Computed values

Within HISS, an O vacancy holding one H in amorphous In-Ga oxide (In:Ga = 1:2) (remark: a learned potential made the glass; not checked against measurements) is found to have a site-to-site standard deviation of the H incorporation energy into the vacancy from H2 gas, per H, q = 0 (empty) and q = +1 (filled), EF at the CBM of 0.38 eV and a site-to-site standard deviation of the H incorporation energy into the vacancy from H2 gas, per H, q = +2 (empty) and q = +1 (filled), EF at the CBM of 0.65 eV. Within hybrid DFT (HSE06), an O vacancy filled by one H in amorphous In-Sn-Zn oxide, In:Sn:Zn atomic ratio 3:1:2 (remark: a learned potential made the glass; not checked against measurements) is found to have a site-to-site standard deviation of the H incorporation energy into the vacancy from H2 gas, per H, q = 0 (empty) and q = +1 (filled), EF at the CBM of 0.38 eV and a site-to-site standard deviation of the H incorporation energy into the vacancy from H2 gas, per H, q = +2 (empty) and q = +1 (filled), EF at the CBM of 0.40 eV. Within HSE06 (relaxed in HSE06), an O vacancy filled by one H in amorphous In-Ga-Zn oxide, In:Ga:Zn atomic ratio 1:1:4 (remark: a learned potential made the glass; not checked against measurements) is found to have a site-to-site standard deviation of the H incorporation energy into the vacancy from H2 gas, per H, q = 0 (empty) and q = +1 (filled), EF at the CBM of 0.21 eV and a site-to-site standard deviation of the H incorporation energy into the vacancy from H2 gas, per H, q = +2 (empty) and q = +1 (filled), EF at the CBM of 0.24 eV. Within DFT (r2SCAN), a V_O+2H complex in a-InGaO (In:Ga = 1:1) (remark: a learned potential made the glass; not checked against measurements) is found to have a site-to-site standard deviation of the H incorporation energy into the vacancy from H2 gas, per H, q = 0 (empty) and q = 0 (filled), EF at the CBM of 0.19 eV and a site-to-site standard deviation of the H incorporation energy into the vacancy from H2 gas, per H, q = +2 (empty) and q = 0 (filled), EF at the CBM of 0.40 eV. a V_O+2H complex in a-InZnO (In:Zn = 1:5) was studied in DFT (r2SCAN) (remark: a learned potential made the glass; not checked against measurements), where its site-to-site standard deviation of the H incorporation energy into the vacancy from H2 gas, per H, q = 0 (empty) and q = 0 (filled), EF at the CBM equals 0.11 eV and its site-to-site standard deviation of the H incorporation energy into the vacancy from H2 gas, per H, q = +2 (empty) and q = 0 (filled), EF at the CBM equals 0.17 eV. an O vacancy holding one H in amorphous In-Zn oxide (In:Zn = 1:3) was studied in hybrid DFT (HSE06) (remark: a learned potential made the glass; not checked against measurements), where its site-to-site standard deviation of the H incorporation energy into the vacancy from H2 gas, per H, q = 0 (empty) and q = +1 (filled), EF at the CBM equals 0.28 eV and its site-to-site standard deviation of the H incorporation energy into the vacancy from H2 gas, per H, q = +2 (empty) and q = +1 (filled), EF at the CBM equals 0.39 eV. an O vacancy occupied by two H in amorphous In-Ga-Zn oxide with In:Ga:Zn = 2:1:1 was studied in HSE06 (relaxed in HSE06) (remark: a learned potential made the glass; not checked against measurements), where its site-to-site standard deviation of the H incorporation energy into the vacancy from H2 gas, per H, q = 0 (empty) and q = 0 (filled), EF at the CBM equals 0.18 eV and its site-to-site standard deviation of the H incorporation energy into the vacancy from H2 gas, per H, q = +2 (empty) and q = 0 (filled), EF at the CBM equals 0.27 eV. Within HISS, V_O filled by two H in low-density amorphous InGaZnO4 (mass density 4.75 g/cm³) (remark: a learned potential made the glass; not checked against measurements) is found to have a site-to-site standard deviation of the H incorporation energy into the vacancy from H2 gas, per H, q = 0 (empty) and q = 0 (filled), EF at the CBM of 0.24 eV and a site-to-site standard deviation of the H incorporation energy into the vacancy from H2 gas, per H, q = +2 (empty) and q = 0 (filled), EF at the CBM of 0.39 eV.